Calculated properties

* La2Au [Pnma], (001) surface, 18.8 Å film: PBEsol E_surf 0.89 J m-2
* Ag [Fm-3m], (311) surface, 12.2 Å film: PBEsol E_surf 1.16 J m-2 [expt.: Ag (Fm-3m): mean surface energy 1.1 J/m²]
* RuSn2 [I4/mcm], (100) surface, 6.4 Å film: HSE06 (remark: doubtful: it includes the strain energy of another functional's geometry) E_surf 0.95 J m-2
* TiPdZnAl [F-43m], (110) surface, 10.9 Å film: optB86b-vdW (remark: doubtful: it includes the strain energy of another functional's geometry) E_surf 1.53 J m-2
* Cd2HgTe3 [Pmn21], (100) surface, 4.6 Å film: r²SCAN+rVV10 E_surf 0.29 J m-2
* Ba₄LaO₅ [I4], (100) face, 17.1 Å thick film: HSEsol (remark: doubtful: it includes the strain energy of another functional's geometry) E_surf 0.56 J m-2
* Mg4In5Ga [P4/mmm], (110) surface, 9.1 Å film: PET-OMat-S (machine-learned potential) E_surf 0.46 J m-2
* V2CS [R-3m], (11-20) surface, 4.6 Å film: HSE06 (remark: doubtful: it includes the strain energy of another functional's geometry) E_surf 1.98 J m-2
* lanthanum orthoantimonate [C2/c], (001) face, 4.1 Å thick film: optB88-vdW (remark: doubtful: it includes the strain energy of another functional's geometry) E_surf 0.90 J m-2
* CuBiSF2 [Cmcm], (110) surface, 11.0 Å film: PBEsol E_surf 0.29 J m-2
* ZrWGe [Pnma], (100) face, 14.0 Å thick film: PBEsol E_surf 3.08 J m-2
* La₄YSe₅ [I4/m], (001) face, 9.0 Å thick film: SevenNet-l3i5 (machine-learned potential) E_surf 0.37 J m-2
* full-Heusler HfPd₂Sn, (110) face, 4.6 Å thick film: r²SCAN+SOC (remark: doubtful: it includes the strain energy of another functional's geometry) E_surf 1.34 J m-2
* TiIrZn₂ [F4̄3m], (110) face, 12.9 Å thick film: optPBE-vdW (remark: doubtful: it includes the strain energy of another functional's geometry) E_surf 1.51 J m-2
* Zr₂AlN [R3̄m], (112̄0) face, 6.4 Å thick film: r²SCAN+rVV10 E_surf 2.10 J m-2
* YCoSb₂ [P4/nmm], (101) face, 7.8 Å thick film: HSE06 (remark: doubtful: it includes the strain energy of another functional's geometry) E_surf 0.80 J m-2